Compound  Space group  Case  Functional  Result  measured
CuC2N2Se2  P-1  -  r2SCAN+D3(BJ)  density ρ 3.500 g/cm³; average nearest-neighbor distance 1.442 angstrom; lattice parameter along the a axis 4.012 angstrom; unit cell dimension b 5.570 angstrom; c lattice constant 6.204 angstrom; Se-site bond distance averaged over the first neighbor shell 1.783 angstrom  -
Sr₂MgLi intermetallic  P4mm  -  r2SCAN  density ρ 2.290 g/cm³; average nearest-neighbor distance 3.341 angstrom; lattice parameter along the a axis 4.056 angstrom; c lattice constant 9.103 angstrom; ⟨dNN⟩ (Li site, 4-fold coordination) 3.129 angstrom  -
magnesium mercury zinc selenide MgHgZn₂Se₄  P3m1  -  r2SCAN  density ρ 5.521 g/cm³; average nearest-neighbor distance 2.500 angstrom; lattice parameter along the a axis 4.132 angstrom; c lattice constant 13.66 angstrom; ⟨dNN⟩ (Se site, 4-fold coordination) 2.543 angstrom  -
full-Heusler TiCo₂Ge  -  +2% biaxial strain parallel to (110)  r2SCAN  density ρ 7.893 g/cm³; average nearest-neighbor distance 2.506 angstrom; min. Ge–1NN distance 2.504 angstrom; largest Ge–ligand distance in the first coordination shell 2.566 angstrom; out-of-plane strain normal to (110) -1.373 %  -
MgCd₂ZnS₂O₂  Pm  -  HSE06  density ρ 4.718 g/cm³; average nearest-neighbor distance 2.136 angstrom; lattice parameter along the a axis 5.811 angstrom; unit cell dimension b 3.837 angstrom; c lattice constant 6.482 angstrom; interaxial angle β in the conventional cell 90.32 °  -
HfZr₂In₉ intermetallic  Fmmm  -  r2SCAN  density ρ 8.664 g/cm³; average nearest-neighbor distance 3.002 angstrom; lattice parameter along the a axis 6.005 angstrom; unit cell dimension b 9.868 angstrom; c lattice constant 18.04 angstrom; mean bond length at the Zr site for 12-fold coordination 3.173 angstrom  -
BeZnAt₄  C2  -  r2SCAN+D3(BJ)  density ρ 6.438 g/cm³; average nearest-neighbor distance 2.568 angstrom; mean bond length at the Be site for 4-fold coordination 2.541 angstrom; mean bond length at the Zn site for 4-fold coordination 2.705 angstrom  -
Z-phase TaCrN  P4/nmm  -  r2SCAN  density ρ 12.40 g/cm³; average nearest-neighbor distance 2.102 angstrom; lattice parameter along the a axis 2.995 angstrom; c lattice constant 7.376 angstrom; Cr-site bond distance averaged over the first neighbor shell 2.079 angstrom  -
Ti2Si  Immm  -  r2SCAN  density ρ 4.487 g/cm³; average nearest-neighbor distance 2.697 angstrom; lattice parameter along the a axis 3.145 angstrom; unit cell dimension b 3.422 angstrom; c lattice constant 8.515 angstrom; ⟨dNN⟩ (Si site, 12-fold coordination) 2.804 angstrom  -
Cd2Zn3Se5  Imm2  -  r2SCAN  density ρ 5.418 g/cm³; average nearest-neighbor distance 2.494 angstrom; lattice parameter along the a axis 4.114 angstrom; unit cell dimension b 20.64 angstrom; c lattice constant 5.888 angstrom; ⟨dNN⟩ (Se site, 4-fold coordination) 2.536 angstrom  -
calcium lanthanum iron carbide CaLa₃Fe₄C₄  I4mm  -  r2SCAN  density ρ 5.987 g/cm³; average nearest-neighbor distance 2.252 angstrom; lattice parameter along the a axis 4.881 angstrom; c lattice constant 16.96 angstrom; mean bond length at the Ca site for 13-fold coordination 3.113 angstrom; mean bond length at the La site for 13-fold coordination 3.122 angstrom  -
LuAs₂P  Pm  -  r2SCAN  density ρ 7.289 g/cm³; average nearest-neighbor distance 2.485 angstrom; lattice parameter along the a axis 3.925 angstrom; unit cell dimension b 3.875 angstrom; c lattice constant 5.635 angstrom; interaxial angle β in the conventional cell 109.0 °  -
In₈SnPb intermetallic  C2/m  -  r2SCAN  density ρ 7.642 g/cm³; average nearest-neighbor distance 3.249 angstrom; unit cell dimension b 3.483 angstrom; c lattice constant 5.610 angstrom; interaxial angle β in the conventional cell 101.2 °; mean bond length at the Sn site for 12-fold coordination 3.417 angstrom  -
RbCs3KF5  Cm  -  r2SCAN  density ρ 4.199 g/cm³; average nearest-neighbor distance 2.819 angstrom; lattice parameter along the a axis 13.67 angstrom; unit cell dimension b 4.083 angstrom; c lattice constant 10.07 angstrom; interaxial angle β in the conventional cell 119.6 °  -
In₃Al₂SbTe₆  C2/m  -  PBEsol  density ρ 6.240 g/cm³; average nearest-neighbor distance 2.932 angstrom; lattice parameter along the a axis 7.351 angstrom; unit cell dimension b 12.65 angstrom; c lattice constant 7.753 angstrom; interaxial angle β in the conventional cell 108.3 °  -
AuIn₂ intermetallic  C2/c  -  PBEsol  density ρ 10.90 g/cm³; average nearest-neighbor distance 2.891 angstrom; lattice parameter along the a axis 8.783 angstrom; unit cell dimension b 6.788 angstrom; c lattice constant 5.649 angstrom; interaxial angle β in the conventional cell 129.5 °  AuIn2 (Fm-3m): density 10.3 g/cm³